Computed values

Mobile holes (h⁺) in Sr4Al6O12Te (space group I-43m, cubic) was studied in HSE06 with spin–orbit coupling (remark: The holes are so heavy that they may hop rather than move in bands, which the calculation assumes), where its thermoelectric power (TEP) at 900 K with doping of 1e+18 per cubic centimetre equals 785 μV/K, its thermoelectric power (TEP) at 900 K with doping of 1e+19 per cubic centimetre equals 586 μV/K, its thermoelectric power (TEP) at 900 K with doping of 1e+20 per cubic centimetre equals 387 μV/K and its thermoelectric power (TEP) at 900 K with doping of 1e+21 per cubic centimetre equals 180 μV/K. Ca8N4S (space group F-43m, cubic) was studied in r2SCAN (remark: signs depend on the cell's orientation), where its piezoelectric matrix element e14 (stress-charge form) equals -0.47 C/m2.